{"formula": "zircon (ZrSiO4)", "case": "(310) slab", "xc": "r2SCAN+rVV10", "specific surface energy [J m-2]": 1.52}
{"formula": "AgInMg2Se4", "sg": "Cm", "case": "(111) slab", "xc": "r2SCAN+rVV10", "specific surface energy [J m-2]": 0.56}
{"formula": "Ba3O9Ru2Zr", "sg": "P6_3/mmc", "case": "(11-20) slab", "xc": "DFT-r2SCAN", "specific surface energy [J m-2]": 1.35}
{"formula": "CdCu2Ga2S8Zn3", "sg": "P1", "case": "(010) slab", "xc": "DFT-r2SCAN", "specific surface energy [J m-2]": 0.48}
{"formula": "Pd6Sn4Sr", "sg": "P-6m2", "case": "(20-21) slab", "xc": "r2SCAN+rVV10", "specific surface energy [J m-2]": 1.17}
{"formula": "CuRhV6", "sg": "Pm-3", "case": "(201) slab", "xc": "DFT-r2SCAN", "specific surface energy [J m-2]": 2.98}
{"formula": "Bi2Pr3Te", "sg": "C2/c", "case": "(131) slab", "xc": "r2SCAN+rVV10", "specific surface energy [J m-2]": 0.62}
{"formula": "Al3AuHf2", "sg": "R-3m", "case": "(11-23) slab", "xc": "DFT-r2SCAN", "specific surface energy [J m-2]": 1.88}
{"formula": "Ho2Mg", "sg": "Cmcm", "case": "(041) surface", "xc": "r2SCAN+rVV10", "specific surface energy [J m-2]": 1.19}
{"formula": "Ba2CdTeO6", "sg": "R-3", "case": "(01-12) surface", "xc": "DFT-r2SCAN", "remark": "may be polar", "specific surface energy [J m-2]": 1.15}
{"formula": "CuCdAlTe3", "sg": "Cc", "case": "(22-1) surface", "xc": "DFT-r2SCAN", "specific surface energy [J m-2]": 0.40}
{"formula": "In3PdSn4", "sg": "I4/mmm", "case": "(310) slab", "xc": "r2SCAN+rVV10", "remark": "perhaps lowered by a distortion", "specific surface energy [J m-2]": 0.25}